First-principles data

1. cubic Dy3Au3Sb4 (I-43d): r²SCAN mean on site force constant (Dy) 82 N/m, mean on site force constant (Au) 113 N/m, mean on site force constant (Sb) 116 N/m
2. Ba2SrSeO6 (Fm-3m): r²SCAN mean on site force constant (Ba) 86 N/m, mean on site force constant (Sr) 186 N/m, mean on site force constant (Se) 630 N/m, mean on site force constant (O) 191 N/m
3. hexagonal La3NiGaS7 (P63): r²SCAN mean on site force constant (La) 115 N/m, mean on site force constant (Ni) 76 N/m, mean on site force constant (Ga) 192 N/m, mean on site force constant (S) 109 N/m
4. γ-MoNi3: r²SCAN mean on site force constant (Mo) 217 N/m, mean on site force constant (Ni) 159 N/m
5. MgS2O7 (P-1): r²SCAN mean on site force constant (Mg) 159 N/m, mean on site force constant (S) 1298 N/m, mean on site force constant (O) 410 N/m
6. monoclinic Nb2V2C3 (C2/m): r²SCAN mean on site force constant (Nb) 265 N/m, mean on site force constant (V) 287 N/m, mean on site force constant (C) 278 N/m
7. orthorhombic BaAuSF (Cmme): r²SCAN mean on site force constant (Ba) 88 N/m, mean on site force constant (Au) 110 N/m, mean on site force constant (S) 119 N/m, mean on site force constant (F) 57 N/m
8. tetragonal ZrO2 (P42/nmc): r²SCAN mean on site force constant (Zr) 319 N/m, mean on site force constant (O) 216 N/m
9. monoclinic AlNbO4: r²SCAN mean on site force constant (Al) 296 N/m, mean on site force constant (Nb) 629 N/m, mean on site force constant (O) 270 N/m
10. cubic GeV4Te4S4 (F-43m): r²SCAN mean on site force constant (Ge) 176 N/m, mean on site force constant (V) 167 N/m, mean on site force constant (Te) 116 N/m, mean on site force constant (S) 140 N/m
11. monoclinic H3PO4 (P21/c): r2SCAN+rVV10 mean on site force constant (H) 210 N/m, mean on site force constant (P) 1075 N/m, mean on site force constant (O) 458 N/m
12. tetragonal RbLa9Ir4O24 (I4/m): r²SCAN mean on site force constant (Rb) 42 N/m, mean on site force constant (La) 155 N/m, mean on site force constant (Ir) 660 N/m, mean on site force constant (O) 166 N/m
13. monoclinic RbZn(HSeO3)2Cl (P2/c): r²SCAN mean on site force constant (Rb) 34 N/m, mean on site force constant (Zn) 138 N/m, mean on site force constant (H) 218 N/m, mean on site force constant (Se) 553 N/m, mean on site force constant (Cl) 51 N/m, mean on site force constant (O) 279 N/m
14. monoclinic Ca3Hf2ZrN6 (C2/m): r²SCAN mean on site force constant (Ca) 158 N/m, mean on site force constant (Hf) 272 N/m, mean on site force constant (Zr) 270 N/m, mean on site force constant (N) 184 N/m
15. monoclinic MnF3 (C2/c): r2SCAN+U mean on site force constant (Mn) 388 N/m, mean on site force constant (F) 123 N/m
16. Cd3ZnTe4 (P-43m): r2SCAN+rVV10 mean on site force constant (Cd) 79 N/m, mean on site force constant (Zn) 77 N/m, mean on site force constant (Te) 110 N/m
17. A-site-ordered perovskite CaCu3Ti4O12: r²SCAN mean on site force constant (Ca) 98 N/m, mean on site force constant (Cu) 202 N/m, mean on site force constant (Ti) 276 N/m, mean on site force constant (O) 197 N/m
18. CaGe(BO3)2 (R-3): r²SCAN mean on site force constant (Ca) 125 N/m, mean on site force constant (Ge) 439 N/m, mean on site force constant (B) 627 N/m, mean on site force constant (O) 361 N/m
19. CuIn5Te8 (P-42m): r2SCAN+rVV10 mean on site force constant (Cu) 59 N/m, mean on site force constant (In) 112 N/m, mean on site force constant (Te) 99 N/m
20. rhombohedral CaZrN2 (R-3m): r²SCAN mean on site force constant (Ca) 154 N/m, mean on site force constant (Zr) 262 N/m, mean on site force constant (N) 174 N/m
21. CuSeO3 (P21/c): r2SCAN+rVV10 mean on site force constant (Cu) 212 N/m, mean on site force constant (Se) 500 N/m, mean on site force constant (O) 229 N/m
22. MgCu2-type BaRh2: r²SCAN mean on site force constant (Ba) 87 N/m, mean on site force constant (Rh) 65 N/m
23. Ba2Se3S (P1): r2SCAN+rVV10 mean on site force constant (Ba) 71 N/m, mean on site force constant (Se) 91 N/m, mean on site force constant (S) 89 N/m
24. orthorhombic Sr2ScAlS5 (Cmc21): r²SCAN mean on site force constant (Sr) 77 N/m, mean on site force constant (Sc) 136 N/m, mean on site force constant (Al) 201 N/m, mean on site force constant (S) 116 N/m
25. TlVO2(SO4)·3H2O (P21): r²SCAN mean on site force constant (Tl) 30 N/m, mean on site force constant (V) 653 N/m, mean on site force constant (H) 262 N/m, mean on site force constant (S) 1196 N/m, mean on site force constant (O) 408 N/m
26. monoclinic Ba3Y2Cu2PtO10 (C2/m): r²SCAN mean on site force constant (Ba) 104 N/m, mean on site force constant (Y) 227 N/m, mean on site force constant (Cu) 204 N/m, mean on site force constant (Pt) 709 N/m, mean on site force constant (O) 163 N/m
27. tetragonal NiSi3P4 (I-42m): r²SCAN mean on site force constant (Ni) 189 N/m, mean on site force constant (Si) 229 N/m, mean on site force constant (P) 235 N/m
28. rhombohedral NiMnTeS (R3m): r2SCAN+rVV10 mean on site force constant (Ni) 155 N/m, mean on site force constant (Mn) 99 N/m, mean on site force constant (Te) 127 N/m, mean on site force constant (S) 117 N/m
29. orthorhombic PBr5 (Pbcm): r2SCAN+rVV10 mean on site force constant (P) 320 N/m, mean on site force constant (Br) 80 N/m
30. tetragonal Sr6Bi3O2 (I4/mmm): r2SCAN+rVV10 mean on site force constant (Sr) 74 N/m, mean on site force constant (Bi) 63 N/m, mean on site force constant (O) 80 N/m
31. Sr2CaF6 (Immm): r²SCAN mean on site force constant (Sr) 145 N/m, mean on site force constant (Ca) 118 N/m, mean on site force constant (F) 79 N/m
32. orthorhombic AgInSbSe4 (Imma): r2SCAN+rVV10 mean on site force constant (Ag) 56 N/m, mean on site force constant (In) 96 N/m, mean on site force constant (Sb) 109 N/m, mean on site force constant (Se) 93 N/m